Computed values

At the PBEsol level, B1 KF (at 10 GPa) (remark: doubtful) shows a hole mass (harmonic mean over directions) of 2.436 m_e.
According to LDA, a 2D sheet of HfSnS2Se2 has a density of states within about 0.2 eV of the Fermi level of 0.197 states/eV per atom.
According to r2SCAN, orthorhombic Sr2Mn2O5 (space group Pbam, orthorhombic) (ε_biax = -0.75% in the (010) plane) (remark: not the ground state) has a longest distance from O to its first shell of neighbours of 2.022 Å and a strain normal to the (010) plane of 0.633 %.
At the TPSS level, tetragonal SrMg2N2 (space group P4mm, tetragonal) (-1.5% [100] uniaxial strain) shows a mean electron effective mass of 0.24 electron masses.
At the r2SCAN level, tetragonal Ba2ZrTiO6 (space group P4/mmm, tetragonal) (-0.8% [110] uniaxial strain) shows a volume of 13.8 Å³ per atom.
At the MACE-MPA-0 (machine-learned potential) level, cubic Cs2AuInBr6 (space group Fm-3m, cubic) shows a volume of 35.3 Å³ per atom.
According to PBE, orthorhombic LiGaTaP3 (space group Ama2, orthorhombic) (at the lattice parameters of LiAlTaP3) has a computed band gap of 0.00 eV.
According to r2SCAN, monoclinic TiSn3S4Se4 (space group C2/m, monoclinic) (ε_biax = +3% in the (010) plane) has a longest distance from S to its first shell of neighbours of 2.622 Å and a strain normal to the (010) plane of -1.506 %.
At the r2SCAN+rVV10 level, trigonal TiS2 (space group P-3m1, trigonal) (ε_biax = -3% in the (0001) plane) shows a density of states within about 0.2 eV of the Fermi level of 0.167 states/eV per atom and a mean Fermi velocity of 4.011 10⁵ m/s.
At the PBEsol level, trigonal Ag2InScO4 (space group P-3m1, trigonal) shows a mean electron effective mass of 0.38 electron masses.
At the r2SCAN level, tetragonal MgCr2O4 (space group I41/amd, tetragonal) (+3% (001) biaxial strain, out-of-plane dimension fixed) shows a mean electron effective mass of 0.90 electron masses.
According to PBE+D3(BJ), HfTaSe4 (space group C2/m) (-3% biaxial strain in the (001) plane) has a density of states within about 0.2 eV of the Fermi level of 0.352 states/eV per atom, an energy relative to the unstrained cell of 13.05 meV/atom and a mean in-plane stress, positive in tension of -3.326 GPa.
At the r2SCAN level, Ag shows a density of states within about 0.2 eV of the Fermi level of 0.262 states/eV per atom and a mean Fermi velocity of 14.63 10⁵ m/s.
According to PBE, rhombohedral CuCrAsBr (space group R3m, rhombohedral) has a formation energy of -0.01 eV per atom.
According to PBEsol, hexagonal MoPt (space group P-6m2, hexagonal) (ε_biax = -3% in the (0001) plane) has a lattice constant a of 2.696 Å, a lattice constant c of 4.585 Å, a density of 16.75 g/cm³, a mean distance to the nearest neighbour of 2.696 Å, a shortest distance from Pt to its first shell of neighbours of 2.696 Å and a longest distance from Pt to its first shell of neighbours of 2.771 Å. When unstrained MoPt (phase not stated) is measured, the density is 15.7 g/cm³ (approximate).
According to WC, rhombohedral In2TeS (space group R-3m, rhombohedral) (at 1.5 GPa) has a density of states within about 0.2 eV of the Fermi level of 0.456 states/eV per atom and a mean Fermi velocity of 7.709 10⁵ m/s.